{"compound": "a-Al2O3 (7.2 OH/nm²)", "system": "reaction acetone → acetone* (bound by its C and its O), 1.11 nm² supercell", "method": "HSE06-D3(BJ)//r2SCAN+rVV10", "remark": "r2SCAN+rVV10 missed its lab check on barriers; a lower path may exist; includes a surface proton's move; one patch of a glass that a learned potential made; the slab has a lower form", "E_a from the adsorbed state [eV]": 1.15}
{"compound": "clean copper (111) surface", "system": "ordered monolayer of the thiol C2H6S (R-SH → RS* + ½ H2, R = ethyl), 4.55 molecules per square nanometre, with 1 in the computational cell", "method": "rev-vdW-DF2", "remark": "without the metal adatoms that real thiolates bind", "average number of bonds to the surface [per molecule]": 3, "mean bond length between adsorbate S and surface Cu [Å]": 2.42}